First-principles data

clean (100) surface of germanium with p(2×2) ordering of buckled dimers, Co atom (bonded to 5 C and Co) of intact adsorbed dicobalt hexacarbonyl tert-butylacetylene, at a coverage of 0.78/nm² by HSE06 ΔSCF on r2SCAN+rVV10 geometries (remark: not checked against measurements; partly dissociated, with a bond stretched by over 18%; less sure for a transition metal in a compound) => core-level Co 2p3/2 binding-energy shift (relative to Co bonded to 5 C and Co in gaseous CCTBA) -1.17 eV
clean Co(0001) surface, surface Co atom (bonded to 9 Co, and to C and O of the adsorbate; 0.1 Å above the adsorbate-free surface's top heavy atom) beside the adsorbed product of the step OMe* → H2C=O* + H* (earlier: OMe is adsorbed alone), at a coverage of 1.19/nm² by r2SCAN ΔSCF on r2SCAN+rVV10 geometries (remark: the product may have lower forms; about the mean of a spin-split line) => binding energy offset of the cobalt 2p3/2 photoemission peak from the substrate's own peak 0.00 eV, Co 2p3/2 core-level shift excluding final-state screening, relative to the same line of the substrate -0.14 eV, final-state component of the Co 2p3/2 CLS (referenced to the substrate line) 0.14 eV
(111)-oriented CoSi$_{2}$ with a bare surface ending in the atomic planes Si, Co, Si, Co atom (bonded to 4 C and Co) of intact adsorbed Co2(CO)8, at a coverage of 0.91/nm² by RPBE ΔSCF on r2SCAN+rVV10 geometries (remark: not checked against measurements; at best metastable, as a reacted form is lower; a charge-transfer final state, so the main line may lie higher; less sure for a transition metal in a compound) => E$_{B}$(Co 2p3/2) + Φ(adsorbate-free surface) − E$_{B}$(Co 2p3/2, Co bonded to 5 C and Co in Co$_{2}$(CO)$_{8}$ gas) -1.67 eV
clean Pt(111) surface, Co atom (in C5H5Co; bonded to 5 C, and to 3 Pt of the surface) of the adsorbed product of the step Co(C5H5)(CO)* → Co(C5H5)* + CO* (earlier: CoCp(CO)2 dissociates at its bond to CO), at a coverage of 0.94/nm² by PBEsol ΔSCF on r2SCAN+rVV10 geometries (remark: not checked against measurements; the program warned about the relaxation's electronic state; the product may have lower forms; less sure for a transition metal in a compound) => core-level Co 2p3/2 binding-energy shift (relative to Co bonded to 7 C in gaseous CoCp(CO)2, after adding the adsorbate-free surface's work function) -2.19 eV
pristine TiN(100), Co atom (in C6H5CoO; bonded to 6 C, and to Ti of the surface) of the adsorbed product of the step CoCp(CO)2 → Co(C5H5)(CO)* + CO*, at a coverage of 0.86/nm² by PBEsol ΔSCF on r2SCAN+rVV10 geometries (remark: not checked against measurements; the product may have lower forms; less sure for a transition metal in a compound) => core-level Co 2p3/2 binding-energy shift (relative to Co bonded to 7 C in gaseous CoCp(CO)2, after adding the adsorbate-free surface's work function) -4.79 eV
clean α-Al$_{2}$O$_{3}$(0001), Co atom (bonded to 5 C and Co, and to Al of the surface) of intact adsorbed dicobalt hexacarbonyl tert-butylacetylene, at a coverage of 0.73/nm² by r2SCAN ΔSCF on r2SCAN+rVV10 geometries (remark: not checked against measurements; a bond of the surface opens; less sure, as electrons probably drifted into a level that the hole pulls down; less sure for a transition metal in a compound) => core-level Co 2p3/2 binding-energy shift (relative to Co bonded to 5 C and Co in gaseous CCTBA) 0.12 eV, final-state (screening) part of the Co 2p3/2 shift (relative to Co bonded to 5 C and Co in gaseous CCTBA) -0.80 eV
bare NiSi(010), in the setting Pnma, whose b is the shortest axis, Co atom (bonded to 4 C and Co) of intact adsorbed dicobalt hexacarbonyl tert-butylacetylene, coverage 0.44 per nm² by RPBE ΔSCF on r2SCAN+rVV10 geometries (remark: not checked against measurements; the thin slab distorts; the surface is metastable, as it has a lower form; partly dissociated, with a bond stretched by over 18%; a bond of the surface opens; less sure for a transition metal in a compound) => core-level Co 2p3/2 binding-energy shift (relative to Co bonded to 5 C and Co in gaseous CCTBA, after adding the adsorbate-free surface's work function) -2.44 eV